DFT results

Compound & Space group & Functional & Result \\
\hline
monoclinic C$_{14}$H$_{12}$BrNO$_{2}$ & Pc, #7 & r2SCAN+rVV10 & N 2p electron count per atom (filled states) 3.5; band center ε_2p − E$_{VBM}$ of occupied N states -4.44 eV; Br 4p electron count per atom (filled states) 5.0; band center ε_4p − E$_{VBM}$ of occupied Br states -2.74 eV \\
tetragonal Ca$_{2}$ScRh$_{4}$Sb$_{3}$ & P$\bar{4}$m2, #115 & r2SCAN & N(E$_{F}$) 0.54 per eV per atom \\
KCdAsBr6 & P312 & r2SCAN+rVV10 & valence-band separation E$_{v1}$ − E$_{v2}$ 0.27 eV \\
monoclinic ordered AgGaSe$_{1.5}$S$_{0.5}$ & C2, #5 & r2SCAN & Ag 4d electron count per atom (filled states) 9.9; band center ε_4d − E$_{VBM}$ of occupied Ag states -3.14 eV; Ga 4s electron count per atom (filled states) 1.0; band center ε_4s − E$_{VBM}$ of occupied Ga states -7.62 eV; Ga 4p electron count per atom (filled states) 1.7; Se 4p electron count per atom (filled states) 4.6 \\
orthorhombic Zr$_{3}$BTe & Cmcm, #63 & r2SCAN & mean net atomic charge of Zr from Bader analysis 1.24 e; mean net atomic charge of B from Bader analysis -2.17 e; mean net atomic charge of Te from Bader analysis -1.55 e \\
tetragonal CmOCl & P4/nmm, #129 & r2SCAN & density of states effective mass for electrons 2.0 m0; effective density of states for electrons at T = 300 K 7.2e+19 cm⁻³; spacing of the two lowest conduction bands in the spin channel of the CBM 0.24 eV; hole effective mass m$_{p}$* 3.1 m0; hole DOS mass m$_{dh}$ 5.4 m0; valence band effective density of states N$_{v}$ at 300 K 3.2e+20 cm⁻³ \\
monoclinic CoAsP & P2$_{1}$/c, #14 & r2SCAN & rigidity modulus 122 GPa; Young's modulus (Y) 292 GPa; Poisson ratio (ν) 0.19; crystal density 6.46 g/cc; B 156 GPa; universal anisotropy index (5G_V/G$_{R}$ + K$_{V}$/K$_{R}$ − 6) 0.59 \\
monoclinic LiCuUTe$_{3}$ & P2$_{1}$/m, #11 & r2SCAN+rVV10 & electric field gradient V$_{zz}$ at Li -0.02 ×10²¹ V/m²; electric field gradient V$_{zz}$ at Cu 0.75 ×10²¹ V/m²; Cu quadrupolar asymmetry parameter η$_{Q}$ 0.44; magnitude of the Cu quadrupole coupling constant 3.98 MHz; Cu NQR frequency ν$_{NQR}$ (highest line) 2.05 MHz \\
tetragonal La$_{2}$IrPtZn & P4/nmm, #129 & r2SCAN & imaginary part of the interband dielectric function at 0.5 eV 56; imaginary part of the interband dielectric function at 0.75 eV 41; imaginary part of the interband dielectric function at 1 eV 29; imaginary part of the interband dielectric function at 1.25 eV 25; imaginary part of the interband dielectric function at 1.5 eV 25; imaginary part of the interband dielectric function at 2 eV 22 \\
cubic MgCr$_{4}$S$_{8}$ & F$\bar{4}$3m, #216 & r2SCAN & chromium 3d density of states at the Fermi energy per eV per chromium atom 0.25; sulfur 3p density of states at the Fermi energy per eV per sulfur atom 0.22 \\
orthorhombic Rb$_{3}$TaPo$_{2}$S$_{2}$ & Fmm2, #42 & r2SCAN+rVV10 shifted to the HSE06 gap & theoretical offset of the absorption onset above the band gap 0.02 eV; direct optical absorption onset E$_{onset}$ at 10 μm⁻¹ 2.98 eV; α$_{dir}$(589 nm) 0.00 per μm; photovoltaic efficiency limit of a 0.5 μm film from direct optical transitions 17.7 % \\
Tl3TmSb2Se6 & C2/m & r2SCAN+rVV10 & valence-band separation E$_{v1}$ − E$_{v2}$ 0.38 eV \\
tetragonal Ca$_{8}$As$_{5}$I & I$\bar{4}$, #82 & r2SCAN+rVV10 & V/N 26 A^3/atom \\
monoclinic C$_{17}$H$_{16}$ClNO & P2$_{1}$, #4 & r2SCAN+rVV10 & energy above the ground-state hull 199 meV/atom; cohesive energy 5.02 eV per atom; crystal density 1.37 g/cc \\
NiCO3 & Pna21 & r2SCAN+U & hole eff. mass (c direction) 4.0 m0; hole effective mass along [010] 20 m0; hole effective mass along [100] 25 m0 \\
rhombohedral Li$_{2}$CrPoO$_{6}$ & R3, #146 & r2SCAN & energy above the ground-state hull 177 meV/atom; cohesive energy 4.24 eV per atom; crystal density 5.52 g/cc; heat of formation with spin-orbit effects included -1.592 eV per atom \\